Calculated properties

Crystal, Symmetry, System, Functional, Remark, Result
CsSmSiS4, P212121, -, r2SCAN+rVV10, -, rms vibrational amplitude of cesium along a single axis at T = 0 K 0.051 angstrom; rms vibrational amplitude of samarium along a single axis at T = 0 K 0.038 angstrom; rms vibrational amplitude of silicon along a single axis at T = 0 K 0.049 angstrom; rms vibrational amplitude of sulfur along a single axis at T = 0 K 0.055 angstrom
low-temperature clinopyroxene VLiSi2O6, -, -, r2SCAN+SOC, -, magnetic anisotropy energy density 0.0095 MJ/m³; magnetocrystalline energy 0.0061 meV per magnetic atom
Bi2Mg2La, "Cmcm, #63", -, r2SCAN+rVV10, -, number of electrons per f.u. not assigned to any atom 0.14
SrZr(PO4)2, P-1, "Mn on Zr's site, in the growth that favours it most", r2SCAN with HSE06 band edges, further charges may be stable, energy of defect formation with the Fermi level at the gap centre 0.86 eV
MnW4V5, "P4/mmm, #123", -, r2SCAN+SOC, -, μ_orb of Mn (spins ∥ c) 0.013 Bohr magnetons; orbital magnetic moment of manganese with spins along [110] 0.018 Bohr magnetons
AuCa3Ge3, "C2/m, #12", Mössbauer signal from 197Au nuclei, r²SCAN, -, Au quadrupole splitting 3.21 mm/s; electric field gradient (EFG) Vzz at gold nuclei 30.2 ×10²¹ V/m²; quadrupole asymmetry parameter for gold 0.13
In2Ag2GeO6, "C2/m, #12", -, r²SCAN, -, rms vibrational amplitude of silver along a single axis at T = 298 K 0.127 angstrom; rms vibrational amplitude of indium along a single axis at T = 298 K 0.082 angstrom; rms vibrational amplitude of germanium along a single axis at T = 298 K 0.070 angstrom; rms vibrational amplitude of oxygen along a single axis at T = 298 K 0.083 angstrom
GaInCu2Te2Se2, "C2, #5", interstitial H (H_i), HSE, -, ε(-1/+1) − Ev 0.67 eV; Ec − ε(-1/+1) 0.31 eV
VO, "Pmmn, #59", -, r2SCAN+SOC, -, magnetic anisotropy energy density 0.091 MJ/m³; magnetocrystalline energy 0.011 meV per magnetic atom
SnCdAg2S4, "Pm, #6", -, HSE06+SOC, -, intrinsic Seebeck coefficient at 300 K with DOS scattering -713 uV/K; intrinsic Seebeck coefficient at 600 K with DOS scattering -361 uV/K; intrinsic Seebeck coefficient at 900 K with DOS scattering -242 uV/K
Mg2Ba3Sb4, "C2/m, #12", positive charge carriers (holes), HSE06+SOC, -, 600 K Seebeck coefficient when doped to 1e+21 carriers per cubic centimeter 27 uV/K
Pt2Zr2Ca, "I4/mmm, #139", -, r²SCAN, -, electric field gradient (EFG) Vzz at platinum nuclei -23.0 ×10²¹ V/m²; quadrupole asymmetry parameter for platinum 0.00
PtAs2, Pa-3, on the r2SCAN structure, "G0W0@r2SCAN, plus r2SCAN's shift by spin-orbit coupling", -, "calculated smallest direct band-gap energy Eg,dir 1.16 eV"
Al2Ir2Co2MnZr, "P-4m2, #115", -, r²SCAN, -, electric field gradient (EFG) Vzz at iridium nuclei -6.39 ×10²¹ V/m²; quadrupole asymmetry parameter for iridium 0.59; magnitude of the Ir quadrupole coupling constant 126 MHz; highest ν_NQR(Ir) 66.6 MHz
Nb3TaLi4O12, "R3, #146", "Li-on-Nb antisite (Li_Nb), 3a site (0, 0, 0.11), most favorable growth conditions for the defect", r2SCAN with HSE06 band edges, further charges may be stable, defect formation energy at the valence band maximum (q = +2) 3.37 eV; defect formation energy at the valence band maximum (q = +1) 3.43 eV; defect formation energy at the valence band maximum (q = 0) 5.32 eV; defect formation energy at the valence band maximum (q = -1) 7.44 eV; defect formation energy at the valence band maximum (q = -2) 9.97 eV; defect formation energy at the valence band maximum (q = -4) 13.48 eV
TiZrBa2O6, "Fm-3m, #225", Ti-on-Zr antisite (Ti_Zr), r2SCAN with HSE06 band edges, further charges may be stable, ε(0/+2) − Ev 0.92 eV; Ec − ε(-1/0) 0.24 eV
B1 MgO(100)/rhombohedral GeSb2Te4(0001) heterostructure, -, -, r2SCAN+rVV10 with HSE06 band edges, this method missed its lab check, barrier height for electrons going from the substrate to the film 4.80 eV
"tetragonal AlInP2(001) [zincblende (100)]/chalcopyrite MgGeP2(001) heterostructure, fit 2", -, -, HSE, not checked against measurements, barrier height for holes going from the film to the substrate 0.03 eV; barrier height for electrons going from the substrate to the film 0.13 eV
BiRa2F8, "Imm2, #44", -, r2SCAN shifted to the HSE06 gap, -, "calculated absorption edge offset above Eg 0.12 eV; direct-transition absorption onset at α = 10 × 10⁴ cm⁻¹ 1.58 eV; linear absorption coefficient (direct transitions, 589 nm) 0.00 per μm; theoretical maximum power conversion efficiency of a 0.5 μm thick solar cell from direct absorption 10.3 %"
SrPO3F, "P21/c, #14", 600 K, r²SCAN, -, 4ph percentage of the scattering rate of heat-carrying modes 16; percent of lattice heat conduction due to interband phonon tunneling 32
MnCuRb2S4, "Fddd, #70", -, r2SCAN+rVV10 shifted to the HSE06 gap, -, direct-transition absorption onset at α = 10 × 10⁴ cm⁻¹ 1.09 eV
PdNi, "R-3m, #166", -, r2SCAN+SOC, -, magnetic anisotropy energy density 0.025 MJ/m³; magnetocrystalline energy 0.0041 meV per magnetic atom
Y3ZrCo8, R3m, -, r2SCAN+SOC, -, magnetic anisotropy energy density 0.043 MJ/m³; magnetocrystalline energy 0.0061 meV per magnetic atom; magnetocrystalline anisotropy field μ₀H_A 0.23 T; magnetic hardness parameter 0.49; upper bound on (BH)_max 45 kJ/m³
GaInZnO4, "R3m, #160", "O-site Br (Br_O), crystallographic site 3a located at 0, 0, 0.36", r2SCAN with HSE06 band edges, further charges may be stable, ε(0/+1) − Ev 2.98 eV; Ec − ε(0/+1) 0.03 eV